Simulation summary

A thin film exposing the (101) face of Mg3Zr4 (approx. thickness: 9 Å, orientation: {771} (parent cubic basis)) was studied in HSE06 hybrid DFT, where its mean density of states in a window of roughly ±0.2 eV centred on E_F equals 0.761 states/eV per atom.

Within HSE06 hybrid DFT, the (11-20) facet of Mg2Zn3S2Te3 [R3m] (6.3-Å-thick slab) is found to have a calculated minimum direct band gap of 3.028 eV.